First-principles data

YCo2BGe(1 0 0) surface (I4mm, tetragonal), 7.4 Å thin film by r2SCAN+rVV10 → density of states N(E) averaged over approximately EF ± 0.2 eV 0.451 states/eV per atom
Fe4Co3Ni (Pmmm, orthorhombic), neutral iron vacancy (V_Fe) (next to 6 Co and 2 Ni), 32-atom cell, chemical potentials of the pure elements by MACE-MPA-0 (machine-learned potential) → defect formation enthalpy ΔHf 1.70 eV
ZrCo2Zn (P4/mmm, tetragonal), mercury-on-zinc substitution (Hg_Zn), 1 in every 8 substituted by BEEF-vdW → density of states N(E) averaged over approximately EF ± 0.4 eV 0.361 states/eV per atom
Pd4Cu3In2 (C2/m), (010) surface, 4.0 Å film by PBEsol → specific surface energy 1.50 J/m^2
Ni3CuAl4 (Im-3m, cubic), neutral copper-on-aluminum antisite defect (Cu_Al), 32-atom cell, chemical potentials of the pure elements by r2SCAN → defect formation enthalpy ΔHf 0.97 eV
MgSc3Ru2Ir2Zn4 (Cm, monoclinic) by PET-OMat-S (machine-learned potential) → shear sound speed (polycrystalline) 2.348 km s⁻¹, Debye temperature (elastic) 311.6 K
SnSeTe(1 0 0) surface (C2/m, monoclinic), 17.5 Å thin film by PBEsol → density of states N(E) averaged over approximately EF ± 0.2 eV 0.391 states/eV per atom
Sc2NiAs(0 1 0) surface (Amm2, orthorhombic), 7.3 Å thin film by MACE-MPA-0 (machine-learned potential) → specific surface energy 1.40 J/m^2